Computed values

Within r2SCAN+rVV10, trigonal Hf₂NBr₂ in P3̄m1, no. 164 is found to have a bandwidth of hyperbolic dispersion of 0.81 eV, a chroma C* of 13, a L* value of 69, a color coordinate a* of -3, a b* color value (+ yellow, − blue) of 12 and a minimum plasma frequency over polarization directions of 0.67 eV.